Computed values

Sr3Se2Te (P-3m1) by WC -> hole mass (harmonic mean over directions) 0.435 m_e
Al1 B1 In1 P3 (No. 31) by DFT (PBEsol) -> hole mass (harmonic mean over directions) 0.286 m_e, shear modulus (Hill average) 52.48 GPa, Young's modulus (Hill average) 132.1 GPa, Poisson's ratio (Hill average) 0.259, Vickers hardness (empirical estimate) 7.924 GPa